First-principles data

r2SCAN molecular dynamics predicts that one impact of a neutral 25 eV Xe atom on bromine-terminated silicon (100) in the 2×1 reconstruction (one Br at each end of every dimer) (impinging normally, impact parameters 0.93 Å (Br, 2.1 Å above the top) and 0.70 Å (Si, at the top), slab 0 K, depth below the host's uppermost atom, negative if above) (remark: one trajectory, not a mean) has an instantaneous separation r between the projectile and its nearest neighbour at 65 fs of 2.62 Å, an instantaneous separation r between the projectile and its nearest neighbour at 85.4 fs of 2.93 Å, an instantaneous separation r between the projectile and its nearest neighbour at 139.3 fs of 2.97 Å, an instantaneous separation r between the projectile and its nearest neighbour at 223.3 fs of 3.01 Å, an instantaneous separation r between the projectile and its nearest neighbour at 301.3 fs of 3.57 Å and an instantaneous separation r between the projectile and its nearest neighbour at 367.3 fs of 4.18 Å.
r2SCAN molecular dynamics gives one impact of a neutral 25 eV Ar atom on bare W(110) plus 14.2 F/nm² (normal impact, aimed 0.1 Å from the top W atom, perpendicular distances of the path 1.27 Å to F 1.6 Å above the top and 1.48 Å to F 1.6 Å above the top, slab temperature 0 K, depth zero at the host's highest atom, positive into the slab, negative above) (remark: one trajectory, not a mean) an instantaneous separation r between the projectile and its nearest neighbour at 1.2 fs of 3.23 Å, an instantaneous separation r between the projectile and its nearest neighbour at 7.1 fs of 2.65 Å, an instantaneous separation r between the projectile and its nearest neighbour at 13 fs of 2.12 Å, an instantaneous separation r between the projectile and its nearest neighbour at 20.4 fs of 1.75 Å, an instantaneous separation r between the projectile and its nearest neighbour at 31.1 fs of 1.91 Å and an instantaneous separation r between the projectile and its nearest neighbour at 35.6 fs of 1.83 Å.